Relaxed structures from a DFT study of these cases:
- N on Si's site with added H near the interface of pseudomorphic Si0.5Ge0.5 on Si(001)
- N on Si's site near the interface of pseudomorphic Si0.5Ge0.5 on Si(001)

They can include metastable forms and reference structures, such as a clean host or a free molecule. Learned potentials proposed many of the starting structures, and made any amorphous part.

A periodic cell (Ge60HSi180, net moment 1 μB), relaxed in HSE06:
241
Lattice="12.174 0 0 0 12.174 0 0 0 33.1968" pbc="T T T"
Ge 7.91 0.586 0.695
Si 11.59 1.796 0.692
Si 3.047 3.007 0.743
Si 6.678 4.254 0.681
Ge 10.359 5.457 0.686
Ge 1.837 6.657 0.724
Si 5.469 7.959 0.694
Ge 9.12 9.155 0.708
Ge 0.63 10.298 0.708
Si 4.27 11.563 0.732
Ge 0.025 0.003 2.126
Si 3.656 1.195 2.12
Ge 7.252 2.442 2.117
Ge 11.007 3.613 2.113
Si 2.416 4.803 2.119
Ge 6.077 6.102 2.057
Ge 9.79 7.309 2.137
Si 1.231 8.485 2.131
Si 4.896 9.756 2.101
Si 8.48 10.954 2.133
Si 1.866 0.606 3.521
Si 5.445 1.782 3.524
Ge 9.129 3.035 3.529
Si 0.633 4.248 3.531
Ge 4.232 5.468 3.503
Ge 7.9 6.725 3.532
Si 11.64 7.872 3.525
Ge 3.06 9.144 3.513
Si 6.682 10.358 3.515
Ge 10.315 11.546 3.52
Ge 4.863 3.612 4.947
Si 0.027 6.058 4.892
Si 3.648 7.3 4.903
Si 7.285 8.56 4.899
Ge 10.995 9.691 4.914
Si 2.469 11 4.909
Si 6.081 12.165 4.904
Ge 9.724 1.206 5
Ge 1.228 2.419 4.951
Ge 8.497 4.868 4.97
Si 7.845 0.614 6.332
Ge 1.845 6.658 6.315
Ge 5.473 7.901 6.292
Ge 9.12 9.085 6.327
Ge 0.646 10.42 6.338
Si 4.267 11.595 6.279
Si 11.576 1.812 6.38
Si 3.039 3.053 6.371
Si 6.685 4.215 6.357
Ge 10.396 5.475 6.351
Ge 3.659 1.213 7.748
Si 7.26 2.412 7.719
Si 10.993 3.624 7.727
Si 2.464 4.848 7.75
Ge 1.203 8.523 7.739
Ge 4.852 9.777 7.701
Ge 8.55 10.987 7.725
Si 0.009 0.039 7.789
Ge 6.082 6.049 7.754
Si 9.718 7.276 7.761
Si 5.484 1.868 9.148
Ge 9.127 3.016 9.077
Si 7.92 6.694 9.124
Si 10.381 11.55 9.141
Si 1.819 0.623 9.162
Ge 0.629 4.239 9.159
Si 4.244 5.443 9.152
Ge 11.524 7.905 9.182
Ge 3.034 9.155 9.181
Ge 6.699 10.372 9.151
Si 4.831 3.643 10.536
Ge 8.514 4.872 10.516
Si 2.401 11.004 10.536
Ge 6.108 0.067 10.578
Ge 9.737 1.184 10.551
Si 1.267 2.418 10.573
Si 0.036 6.079 10.562
Ge 3.66 7.265 10.581
Ge 7.313 8.5 10.564
Si 10.914 9.758 10.552
Ge 10.37 5.498 11.943
Ge 0.583 10.371 11.935
Si 7.935 0.626 12.009
Ge 11.603 1.811 11.969
Si 3.05 3.055 11.957
Ge 6.664 4.226 11.953
Si 1.821 6.641 11.966
Si 5.49 7.888 11.967
Si 9.123 9.193 11.955
Ge 4.212 11.611 11.95
Ge 1.217 8.49 13.337
Ge 4.885 9.734 13.337
Si 3.643 1.268 13.351
Si 7.331 2.43 13.375
Ge 10.957 3.661 13.407
Si 2.433 4.854 13.361
Ge 6.056 6.083 13.41
Ge 9.691 7.351 13.359
Si 8.559 10.988 13.355
Si 12.156 12.159 13.386
Ge 1.824 0.626 14.742
Ge 5.477 1.844 14.771
Si 9.096 3.074 14.775
Si 0.636 4.284 14.757
Si 4.209 5.461 14.791
Si 7.907 6.675 14.784
Ge 11.539 7.958 14.801
Ge 3.061 9.084 14.791
Ge 6.732 10.389 14.766
Si 10.353 11.567 14.755
Si 6.076 0.017 16.188
Ge 9.719 1.229 16.155
Ge 1.216 2.478 16.19
Si 4.862 3.684 16.173
Si 8.515 4.878 16.158
Ge 0.009 6.079 16.191
Si 3.652 7.258 16.196
Ge 7.313 8.504 16.188
Si 10.94 9.797 16.186
Ge 2.439 10.96 16.199
Si 6.691 4.29 17.525
Si 7.878 0.618 17.555
Si 11.548 1.846 17.571
Si 3.075 3.071 17.567
Si 10.317 5.468 17.556
Si 1.844 6.707 17.582
Si 5.452 7.904 17.563
Si 9.151 9.153 17.567
Si 0.575 10.366 17.569
Si 4.285 11.583 17.573
Si 12.16 0.022 18.922
Si 3.66 1.238 18.919
Si 7.296 2.467 18.894
Si 10.939 3.663 18.93
Si 2.443 4.88 18.935
Si 6.086 6.094 18.919
Si 9.743 7.311 18.912
Si 1.206 8.538 18.919
Si 4.864 9.743 18.918
Si 8.501 10.973 18.91
Si 1.823 0.629 20.269
Si 5.484 1.864 20.265
Si 9.112 3.057 20.28
Si 0.604 4.272 20.278
Si 4.266 5.491 20.289
Si 7.912 6.712 20.274
Si 11.561 7.917 20.279
Si 3.032 9.153 20.274
Si 6.689 10.353 20.279
Si 10.32 11.592 20.263
Si 6.095 0.035 21.606
Si 9.725 1.232 21.639
Si 1.213 2.447 21.639
Si 4.871 3.67 21.648
Si 8.516 4.886 21.639
Si 0 6.095 21.643
Si 3.647 7.324 21.632
Si 7.299 8.53 21.643
Si 10.923 9.761 21.605
Si 2.427 10.979 21.629
Si 7.906 0.615 22.998
Si 11.555 1.841 22.994
Si 3.04 3.061 22.999
Si 6.696 4.272 23.007
Si 10.346 5.487 22.999
Si 1.831 6.709 22.997
Si 5.469 7.918 22.998
Si 9.125 9.138 22.998
Si 0.569 10.384 22.954
Si 4.267 11.616 22.956
Si 1.148 8.556 24.289
Si 4.904 9.803 24.289
Si 12.161 0.015 24.353
Si 3.65 1.233 24.355
Si 7.305 2.438 24.361
Si 10.951 3.664 24.36
Si 2.428 4.883 24.363
Si 6.089 6.097 24.367
Si 9.74 7.312 24.36
Si 8.514 10.961 24.359
Si 2.925 9.48 25.455
Si 1.806 0.665 25.707
Si 5.489 1.794 25.716
Si 9.132 3.04 25.722
Si 0.598 4.287 25.718
Si 4.29 5.388 25.712
Si 7.922 6.685 25.724
Si 11.561 7.93 25.726
Si 6.696 10.334 25.723
Si 10.34 11.574 25.717
H 3.346 8.217 26.393
Si 9.739 1.218 27.085
Si 1.206 2.472 27.08
Si 4.889 3.597 27.09
Si 8.527 4.857 27.087
Si 12.171 6.102 27.08
Si 7.307 8.505 27.076
Si 10.947 9.75 27.081
Si 2.405 11.048 27.082
Si 6.095 12.152 27.078
Si 3.764 6.96 27.332
Si 7.913 0.597 28.441
Si 11.57 1.825 28.441
Si 3.046 3.033 28.443
Si 6.705 4.241 28.45
Si 10.354 5.47 28.446
Si 9.126 9.123 28.444
Si 0.609 10.346 28.432
Si 4.265 11.554 28.433
Si 1.792 6.641 28.51
Si 5.541 7.875 28.502
Si 3.651 1.203 29.799
Si 7.305 2.414 29.812
Si 10.964 3.641 29.809
Si 2.434 4.828 29.842
Si 6.116 6.047 29.841
Si 9.737 7.293 29.803
Si 1.228 8.529 29.801
Si 4.865 9.723 29.79
Si 8.52 10.951 29.803
Si 0.015 12.171 29.799
Si 11.569 7.908 31.146
Si 10.36 11.561 31.149
Si 1.84 0.589 31.174
Si 5.466 1.816 31.168
Si 9.137 3.023 31.163
Si 0.615 4.218 31.188
Si 4.267 5.463 31.184
Si 7.929 6.672 31.189
Si 3.055 9.12 31.165
Si 6.686 10.337 31.152
Si 9.773 1.206 32.522
Si 4.85 3.631 32.548
Si 8.505 4.832 32.526
Si 0.012 6.077 32.489
Si 3.675 7.305 32.529
Si 7.283 8.512 32.515
Si 10.96 9.735 32.498
Si 2.477 10.945 32.533
Si 6.057 12.152 32.515
Si 1.237 2.404 32.553

A periodic cell (Ge60HSi180, charge +1), relaxed in HSE06:
241
Lattice="12.174 0 0 0 12.174 0 0 0 33.1968" pbc="T T T"
Ge 7.896 0.596 0.707
Si 11.58 1.812 0.689
Si 3.036 3.019 0.743
Si 6.664 4.264 0.681
Ge 10.333 5.468 0.68
Ge 1.824 6.666 0.728
Si 5.456 7.966 0.699
Ge 9.105 9.161 0.717
Ge 0.618 10.309 0.713
Si 4.259 11.571 0.739
Ge 0.016 0.018 2.126
Si 3.645 1.206 2.121
Ge 7.239 2.455 2.122
Ge 10.989 3.625 2.11
Si 2.406 4.812 2.122
Ge 6.066 6.11 2.061
Ge 9.779 7.315 2.142
Si 1.222 8.495 2.135
Si 4.886 9.763 2.106
Si 8.469 10.961 2.139
Si 1.858 0.615 3.522
Si 5.434 1.79 3.527
Ge 9.119 3.041 3.531
Si 0.62 4.256 3.529
Ge 4.222 5.474 3.507
Ge 7.89 6.729 3.536
Si 11.632 7.878 3.527
Ge 3.05 9.15 3.517
Si 6.673 10.363 3.519
Ge 10.308 11.554 3.519
Si 0.02 6.064 4.893
Si 3.641 7.306 4.906
Si 7.278 8.565 4.902
Ge 10.989 9.699 4.914
Si 2.462 11.007 4.91
Si 6.074 12.172 4.905
Ge 9.717 1.211 5.001
Ge 1.218 2.428 4.95
Ge 4.855 3.618 4.95
Ge 8.491 4.873 4.973
Si 7.84 0.617 6.332
Ge 1.84 6.66 6.316
Ge 5.468 7.904 6.294
Ge 9.115 9.089 6.327
Ge 0.641 10.423 6.338
Si 4.261 11.599 6.28
Si 11.571 1.815 6.38
Si 3.031 3.057 6.371
Si 6.68 4.218 6.359
Ge 10.391 5.478 6.352
Ge 3.655 1.217 7.747
Si 7.257 2.414 7.719
Si 10.99 3.626 7.728
Ge 1.2 8.526 7.739
Ge 4.849 9.781 7.701
Ge 8.547 10.99 7.724
Si 0.006 0.042 7.788
Si 2.461 4.851 7.751
Ge 6.079 6.051 7.755
Si 9.716 7.279 7.761
Si 5.482 1.867 9.147
Ge 9.126 3.015 9.076
Si 7.919 6.694 9.123
Si 10.38 11.55 9.14
Si 1.818 0.623 9.161
Ge 0.628 4.239 9.159
Si 4.243 5.442 9.152
Ge 11.524 7.905 9.182
Ge 3.033 9.155 9.18
Ge 6.698 10.371 9.15
Ge 9.738 1.183 10.549
Si 4.833 3.642 10.535
Ge 8.516 4.871 10.514
Si 2.402 11.003 10.534
Ge 6.109 0.067 10.576
Si 1.268 2.418 10.572
Si 0.038 6.079 10.56
Ge 3.662 7.264 10.579
Ge 7.314 8.499 10.562
Si 10.914 9.757 10.551
Ge 10.373 5.494 11.941
Ge 0.586 10.368 11.931
Ge 4.215 11.608 11.948
Si 7.938 0.622 12.008
Ge 11.605 1.807 11.966
Si 3.055 3.05 11.956
Ge 6.668 4.221 11.951
Si 1.824 6.636 11.964
Si 5.493 7.884 11.965
Si 9.125 9.19 11.954
Si 3.651 1.263 13.35
Ge 1.222 8.486 13.332
Ge 4.89 9.73 13.333
Si 7.338 2.426 13.373
Ge 10.963 3.657 13.404
Si 2.44 4.849 13.358
Ge 6.061 6.078 13.408
Ge 9.695 7.346 13.356
Si 8.565 10.985 13.352
Si 12.161 12.155 13.383
Ge 1.831 0.619 14.738
Ge 5.486 1.835 14.771
Si 9.104 3.068 14.773
Si 0.644 4.275 14.752
Si 4.216 5.452 14.789
Si 7.913 6.667 14.781
Ge 11.546 7.951 14.795
Ge 3.068 9.076 14.786
Ge 6.738 10.382 14.762
Si 10.361 11.561 14.751
Si 6.09 0.007 16.189
Ge 9.731 1.222 16.152
Ge 1.225 2.47 16.187
Si 4.869 3.674 16.171
Si 8.522 4.871 16.157
Ge 0.02 6.071 16.182
Si 3.661 7.25 16.19
Ge 7.323 8.497 16.184
Si 10.95 9.791 16.18
Ge 2.448 10.952 16.193
Si 6.698 4.278 17.523
Si 10.333 5.456 17.545
Si 7.896 0.606 17.555
Si 11.559 1.836 17.571
Si 3.083 3.059 17.567
Si 1.854 6.697 17.576
Si 5.462 7.893 17.557
Si 9.164 9.144 17.56
Si 0.586 10.358 17.563
Si 4.294 11.574 17.567
Si -0.001 0.009 18.922
Si 3.668 1.223 18.919
Si 7.309 2.454 18.891
Si 10.949 3.654 18.925
Si 2.451 4.87 18.931
Si 6.094 6.083 18.916
Si 9.766 7.301 18.896
Si 1.216 8.527 18.91
Si 4.877 9.733 18.909
Si 8.528 10.961 18.912
Si 7.939 6.688 20.249
Si 1.831 0.617 20.273
Si 5.493 1.855 20.26
Si 9.124 3.046 20.276
Si 0.613 4.261 20.274
Si 4.273 5.477 20.288
Si 11.578 7.904 20.275
Si 3.045 9.14 20.263
Si 6.705 10.343 20.263
Si 10.348 11.573 20.279
Si 6.122 0.026 21.597
Si 9.741 1.224 21.636
Si 1.218 2.436 21.636
Si 4.876 3.656 21.649
Si 8.526 4.874 21.635
Si 0.006 6.083 21.639
Si 3.647 7.315 21.627
Si 7.349 8.517 21.602
Si 10.964 9.738 21.625
Si 2.434 10.955 21.627
Si 5.525 7.865 22.937
Si 4.27 11.637 22.934
Si 7.922 0.618 22.997
Si 11.565 1.834 22.995
Si 3.042 3.043 22.996
Si 6.702 4.265 23.002
Si 10.351 5.474 22.998
Si 1.834 6.683 23
Si 9.147 9.128 22.996
Si 0.606 10.363 22.996
Si 5.182 9.846 24.124
Si 1.131 8.495 24.335
Si 8.565 10.971 24.346
Si 12.173 0.01 24.357
Si 3.659 1.229 24.369
Si 7.311 2.439 24.361
Si 10.953 3.652 24.363
Si 2.425 4.859 24.364
Si 6.086 6.082 24.373
Si 9.718 7.292 24.357
H 3.948 9.422 25.023
Si 1.82 0.619 25.711
Si 5.485 1.837 25.719
Si 9.132 3.041 25.726
Si 0.599 4.26 25.726
Si 4.249 5.466 25.715
Si 7.908 6.684 25.728
Si 11.515 7.897 25.742
Si 6.773 10.373 25.749
Si 10.364 11.575 25.731
Si 2.727 9.028 25.952
Si 6.077 0.013 27.082
Si 9.733 1.218 27.091
Si 1.212 2.438 27.086
Si 4.867 3.651 27.089
Si 8.515 4.858 27.091
Si 12.158 6.076 27.094
Si 3.636 7.236 27.143
Si 7.298 8.505 27.086
Si 10.936 9.74 27.093
Si 2.387 11.009 27.14
Si 7.903 0.607 28.449
Si 11.561 1.826 28.448
Si 3.039 3.043 28.445
Si 6.69 4.253 28.451
Si 10.334 5.471 28.455
Si 1.789 6.673 28.486
Si 5.471 7.912 28.452
Si 9.112 9.131 28.457
Si 0.568 10.353 28.479
Si 4.262 11.56 28.452
Si 12.163 0.013 29.828
Si 3.643 1.217 29.805
Si 7.29 2.426 29.815
Si 10.951 3.646 29.813
Si 2.427 4.851 29.828
Si 6.074 6.077 29.807
Si 9.72 7.299 29.809
Si 1.205 8.527 29.821
Si 4.858 9.731 29.807
Si 8.505 10.961 29.814
Si 1.83 0.603 31.181
Si 5.457 1.825 31.176
Si 9.122 3.032 31.166
Si 0.605 4.242 31.177
Si 4.253 5.477 31.181
Si 7.89 6.693 31.168
Si 11.546 7.914 31.162
Si 3.039 9.13 31.172
Si 6.676 10.347 31.165
Si 10.336 11.573 31.168
Si 9.754 1.221 32.533
Si 1.229 2.426 32.547
Si 4.838 3.644 32.547
Si 8.476 4.851 32.511
Si 12.17 6.086 32.497
Si 3.661 7.315 32.532
Si 7.269 8.52 32.522
Si 10.944 9.745 32.51
Si 2.465 10.956 32.54
Si 6.045 12.163 32.525

A periodic cell (Ge60HSi180, net moment 1 μB), relaxed in HSE06:
241
Lattice="12.174 0 0 0 12.174 0 0 0 33.1968" pbc="T T T"
Ge 7.911 0.594 0.69
Si 11.592 1.818 0.677
Si 3.045 3.017 0.736
Si 6.675 4.265 0.673
Ge 10.35 5.471 0.67
Ge 1.84 6.669 0.717
Si 5.468 7.966 0.687
Ge 9.12 9.162 0.702
Ge 0.633 10.307 0.699
Si 4.271 11.57 0.726
Ge 0.028 0.018 2.11
Si 3.654 1.203 2.113
Ge 7.25 2.451 2.109
Ge 10.998 3.626 2.102
Si 2.416 4.813 2.113
Ge 6.075 6.11 2.052
Ge 9.79 7.318 2.132
Si 1.231 8.494 2.125
Si 4.896 9.762 2.095
Si 8.48 10.96 2.126
Si 1.865 0.613 3.515
Si 5.444 1.787 3.517
Ge 9.126 3.041 3.523
Si 0.629 4.256 3.521
Ge 4.231 5.473 3.5
Ge 7.9 6.73 3.526
Si 11.64 7.878 3.519
Ge 3.059 9.149 3.508
Si 6.682 10.362 3.51
Ge 10.319 11.555 3.507
Ge 1.224 2.426 4.943
Ge 4.862 3.615 4.943
Si 0.025 6.062 4.887
Si 3.647 7.304 4.9
Si 7.284 8.564 4.895
Ge 10.995 9.699 4.906
Si 2.468 11.004 4.904
Si 6.08 12.17 4.898
Ge 9.723 1.209 4.992
Ge 8.495 4.872 4.966
Si 7.845 0.615 6.327
Ge 10.395 5.476 6.347
Ge 1.844 6.658 6.312
Ge 5.473 7.902 6.289
Ge 9.121 9.088 6.321
Ge 0.646 10.421 6.334
Si 4.266 11.597 6.275
Si 11.575 1.813 6.375
Si 3.036 3.054 6.365
Si 6.684 4.216 6.354
Ge 3.656 1.213 7.744
Si 7.259 2.411 7.715
Si 10.992 3.623 7.724
Si 2.463 4.847 7.747
Ge 1.201 8.522 7.736
Ge 4.85 9.777 7.698
Ge 8.549 10.987 7.721
Si 0.007 0.039 7.785
Ge 6.08 6.048 7.752
Si 9.718 7.276 7.757
Si 5.483 1.864 9.145
Ge 9.127 3.012 9.075
Si 7.92 6.691 9.121
Ge 6.699 10.368 9.149
Si 10.381 11.546 9.138
Si 1.818 0.62 9.16
Ge 0.629 4.235 9.157
Si 4.244 5.439 9.15
Ge 11.524 7.901 9.18
Ge 3.034 9.151 9.178
Ge 9.736 1.179 10.549
Si 4.831 3.638 10.534
Ge 8.513 4.867 10.514
Si 2.4 10.998 10.534
Ge 6.107 0.062 10.575
Si 1.266 2.413 10.572
Si 0.035 6.074 10.561
Ge 3.659 7.26 10.58
Ge 7.312 8.495 10.562
Si 10.912 9.752 10.551
Ge 10.37 5.49 11.943
Ge 0.583 10.362 11.933
Ge 4.212 11.603 11.949
Si 7.935 0.617 12.009
Ge 11.603 1.803 11.968
Si 3.051 3.046 11.958
Ge 6.664 4.218 11.952
Si 1.82 6.632 11.966
Si 5.49 7.88 11.967
Si 9.122 9.184 11.955
Ge 1.215 8.48 13.337
Ge 4.884 9.724 13.337
Si 3.645 1.258 13.352
Si 7.331 2.42 13.376
Ge 10.957 3.651 13.408
Si 2.433 4.843 13.362
Ge 6.054 6.073 13.412
Ge 9.688 7.34 13.361
Si 8.558 10.979 13.355
Si 12.155 12.149 13.385
Ge 1.824 0.612 14.742
Ge 5.479 1.829 14.775
Si 9.096 3.061 14.776
Si 0.636 4.27 14.759
Si 4.209 5.447 14.794
Si 7.905 6.661 14.789
Ge 11.538 7.944 14.803
Ge 3.06 9.071 14.792
Ge 6.732 10.376 14.767
Si 10.353 11.554 14.755
Si 6.079 0 16.195
Ge 9.718 1.215 16.156
Ge 1.215 2.461 16.191
Si 4.862 3.668 16.176
Si 8.512 4.861 16.164
Ge 0.008 6.064 16.193
Si 3.65 7.244 16.198
Ge 7.312 8.491 16.191
Si 10.939 9.785 16.187
Ge 2.438 10.946 16.201
Si 6.689 4.267 17.533
Si 7.884 0.597 17.564
Si 11.547 1.828 17.574
Si 3.075 3.05 17.569
Si 10.317 5.45 17.559
Si 1.842 6.692 17.586
Si 5.451 7.887 17.566
Si 9.152 9.139 17.57
Si 0.574 10.351 17.572
Si 4.284 11.565 17.576
Si 12.157 0.004 18.928
Si 3.658 1.217 18.926
Si 7.293 2.44 18.905
Si 10.936 3.642 18.933
Si 2.44 4.86 18.933
Si 6.085 6.075 18.922
Si 9.746 7.296 18.911
Si 1.204 8.523 18.924
Si 4.863 9.725 18.922
Si 8.51 10.953 18.924
Si 1.818 0.611 20.274
Si 5.479 1.832 20.281
Si 9.11 3.032 20.288
Si 0.602 4.253 20.278
Si 4.262 5.468 20.288
Si 7.917 6.692 20.27
Si 11.559 7.901 20.287
Si 3.032 9.133 20.28
Si 6.689 10.333 20.281
Si 10.332 11.564 20.288
Si 1.209 2.43 21.641
Si 4.869 3.648 21.65
Si 8.518 4.869 21.637
Si 0.001 6.076 21.641
Si 3.643 7.299 21.633
Si 7.306 8.51 21.636
Si 10.941 9.735 21.643
Si 2.418 10.959 21.635
Si 6.084 12.172 21.629
Si 9.722 1.207 21.654
Si 7.894 0.593 23.015
Si 11.556 1.82 23.002
Si 3.037 3.041 23
Si 6.697 4.263 23.001
Si 10.348 5.468 22.996
Si 1.822 6.692 23
Si 5.478 7.896 22.98
Si 9.116 9.121 23.012
Si 0.595 10.342 22.999
Si 4.249 11.577 22.976
Si 4.839 9.729 24.299
Si 3.646 1.216 24.357
Si 7.305 2.437 24.358
Si 10.956 3.648 24.362
Si 2.434 4.868 24.359
Si 6.084 6.084 24.363
Si 9.741 7.291 24.357
Si 1.204 8.515 24.358
Si 8.497 10.941 24.38
Si 12.159 12.167 24.36
Si 1.817 0.609 25.716
Si 5.474 1.847 25.71
Si 9.133 3.031 25.722
Si 0.609 4.262 25.719
Si 4.257 5.479 25.72
Si 7.926 6.669 25.713
Si 11.56 7.907 25.72
Si 3.041 9.132 25.695
Si 10.333 11.554 25.728
Si 6.574 10.302 25.807
H 5.299 9.86 26.761
Si 6.093 0.057 27.096
Si 9.75 1.214 27.086
Si 1.224 2.439 27.077
Si 4.871 3.659 27.082
Si 8.528 4.852 27.086
Si 0.006 6.088 27.082
Si 3.663 7.314 27.065
Si 7.349 8.471 27.101
Si 10.969 9.736 27.083
Si 2.453 10.961 27.063
Si 7.927 0.618 28.448
Si 11.579 1.826 28.439
Si 3.048 3.046 28.44
Si 6.699 4.252 28.445
Si 10.355 5.473 28.441
Si 1.839 6.705 28.434
Si 5.495 7.895 28.433
Si 0.63 10.354 28.428
Si 4.27 11.582 28.433
Si 9.154 9.127 28.452
Si 0.02 0 29.795
Si 3.646 1.219 29.803
Si 7.302 2.43 29.814
Si 10.965 3.647 29.802
Si 2.445 4.877 29.795
Si 6.079 6.072 29.805
Si 9.74 7.293 29.806
Si 1.227 8.531 29.792
Si 4.882 9.736 29.77
Si 8.523 10.957 29.801
Si 11.572 7.916 31.145
Si 3.062 9.134 31.145
Si 6.687 10.346 31.149
Si 10.362 11.571 31.143
Si 1.837 0.607 31.174
Si 5.465 1.826 31.168
Si 9.136 3.037 31.16
Si 0.626 4.254 31.153
Si 4.262 5.472 31.174
Si 7.901 6.69 31.158
Si 9.773 1.218 32.515
Si 1.239 2.435 32.533
Si 4.847 3.642 32.541
Si 8.49 4.853 32.506
Si 0.014 6.089 32.484
Si 3.675 7.319 32.515
Si 7.282 8.521 32.508
Si 10.96 9.744 32.492
Si 2.481 10.954 32.522
Si 6.058 12.161 32.511
